DFT results

When subsurface nitrogen occupying an interstitial position in Mo(100) (most favorable subsurface site in the top 2.15 Å for the most weakly adsorbed atom at a coverage of 5.0 N atoms per nm² (4 per supercell), the rest left on the surface) is calculated with rev-vdW-DF2, the lowest of the three vibrational frequencies of N (host atoms fixed) is 377 cm^-1, the N vib. freq. (fixed host, 2nd highest of 3 modes) is 407 cm^-1 and the highest of the three N normal-mode frequencies in a rigid host is 776 cm^-1.
We ran rev-vdW-DF2 on the N/Ti(0001) penetration TS (1.9 N/nm², most stable surface site ↔ most stable subsurface site within the top 2.15 Å) (remark: magnetic, but relaxed without spin) and found that its smaller of the two nitrogen normal-mode frequencies transverse to the reaction path with the host immobilized is 424 cm^-1 and its ν⊥(N) (higher of two modes perpendicular to the path, fixed host) is 538 cm^-1.
When interstitial nitrogen just below the Al/Ni-terminated (110) surface of NiAl (most favorable subsurface site in the 2.15–4.3 Å depth range for the most weakly adsorbed atom at a coverage of 5.7 N atoms per nm² (4 per supercell), the rest left on the surface) is calculated with rev-vdW-DF2, the lowest of the three vibrational frequencies of N (host atoms fixed) is 430 cm^-1, the N vib. freq. (fixed host, 2nd highest of 3 modes) is 543 cm^-1 and the highest of the three N normal-mode frequencies in a rigid host is 648 cm^-1.
We ran r²SCAN on an added nitrogen atom in amorphous Mo₂C (single model, ground-state site, Mo neighbours (1.98, 2.00, 2.10, 2.11, 2.20 Å)) (remark: a learned potential made the glass) and found that its lowest of the three N vibrational frequencies with host atoms fixed is 525 cm^-1, its intermediate of the three vibrational eigenfrequencies of the N atom in a static host is 566 cm^-1 and its highest of the three normal-mode frequencies of nitrogen in a rigid host is 686 cm^-1.
When an extra N atom in amorphous W4N (in one cell, at the most stable site, with nearby atoms W 2.03, W 2.06, W 2.13, W 2.14, W 2.16 Å away) is calculated with r²SCAN (remark: a learned potential made the glass), the lowest of the three N vibrational frequencies with host atoms fixed is 493 cm^-1, the intermediate of the three vibrational eigenfrequencies of the N atom in a static host is 527 cm^-1 and the highest of the three normal-mode frequencies of nitrogen in a rigid host is 719 cm^-1.